DFT results

Within r2SCAN+rVV10, CoPd3 (P4/nmm) is found to have a net spin moment of 0.72 μB/atom. In the lab, CoPd3 (phase not stated) shows a saturation moment per atom of 0.84 μB.